Simulation summary

compound; space group; method; free f ion's effective moment at 300 K [μB]
EuIrAl2; Cmcm; the free ion's multiplets; 7.9